Crystal	Method	Activation barrier from the adsorbed reactant [eV]	Energy of the transition state relative to the gas-phase reactant [eV]
the reaction HCN* → CH* + N* on Sc/Si-terminated ScSi(010) (axes c < a < b)	RPBE//rev-vdW-DF2	1.16	-0.13